DFT-r2SCAN predicts that Ba2Pt4CuGa3 in No. 115 has a density of states at the Fermi level with spin-orbit coupling of 0.46 per eV per atom.
DFT-r2SCAN gives Co2Rh3Ir4 in C2/m a density of states at the Fermi level with spin-orbit coupling of 1.05 per eV per atom and a cohesive energy Ec including the spin-orbit interaction of 5.60 eV per atom.
DFT-r2SCAN gives LaNiPuS4 in No. 11 a density of states at the Fermi level with spin-orbit coupling of 0.51 per eV per atom.
DFT-r2SCAN gives TaRuRhPt in No. 47 a density of states at the Fermi level with spin-orbit coupling of 0.43 per eV per atom and a cohesive energy Ec including the spin-orbit interaction of 6.62 eV per atom.